* InGa₂Se₃, Ge_In center (site 2 of 2) in a sheet, 16.7% Ge doping: GGA-PBEsol (remark: doubtful) net spin moment of the cell 0.500 μB, largest spin moment on one atom 0.056 μB